Calculations on Na4CaFe3(PO4)4 (P-1) with r²SCAN+U yield a calculated least direct gap of 3.34 eV. With HSE06, we obtain for AtI (Cmc21) a calculated least direct gap of 1.25 eV.